{"compound": "Li2AgAl", "space_group": "F-43m", "method": "PET-OMat-S (machine-learned potential)", "lowest optical phonon at the zone centre (negative if imaginary) [cm⁻¹]": 167.9}
{"compound": "Hg3SeTe2", "space_group": "P3m1, trigonal", "system": "-2.4% uniaxial strain along [0001]", "method": "optB88-vdW", "volume [Å³ per atom]": 34.2}